DFT results

rev-vdW-DF2//r²SCAN+rVV10 gives the reaction Hf* + 4 F* + 2 CO(g) → Hf vacancy + HfF4(CO)2(g) at a top Hf atom (originally bonded to 5 F and 1 O) on amorphous HfO2 with 6.7×10¹⁴ F atoms/cm² (surface unit cell of 1.19 nm²) (remark: not checked against measurements; one patch of a glass that a learned potential made; the surface is metastable, as it has a lower form) an energy of the overall reaction per atom removed of 2.90 eV.

RPBE//r²SCAN+rVV10 gives the reaction Hf* + 4 F* + HCOOH(g) → Hf vacancy + HfF3(HCOO)(g) + HF(g) at a top Hf atom (originally bonded to 6 F) on amorphous HfF4 (a-HfF4) (surface unit cell of 1.39 nm²) (remark: r2SCAN+rVV10 missed its lab check on which materials etch; one site of one small amorphous model) an energy of the overall reaction per atom removed of 1.12 eV.

ωB97M-V//r²SCAN+rVV10 predicts that the reaction Al* + 3 F* + 2 CO(g) → Al vacancy + AlF3(CO)2(g) at a top Al atom (originally bonded to 3 F and 3 O) on fluorine-passivated α-Al2O3(0001) with 10.2 fluorine atoms per nm² (rebuilt surface geometry, in-plane cell area 1.37 nm²) (remark: not checked against measurements; the starting site has a lower form; the surface has many rebuilt forms, and lower ones may exist) has an energy of the overall reaction per atom removed of 3.61 eV.

RPBE//r²SCAN+rVV10 predicts that the etch reaction ZrF4(s) + 2 iPrOH(g) → ZrF2(OiPr)2(g) + 2 HF(g) of ZrF4 in its bulk form (space group C2/c) (remark: only r2SCAN+rVV10 has a lab check's verdict) has an energy of the overall reaction per atom removed of 1.32 eV.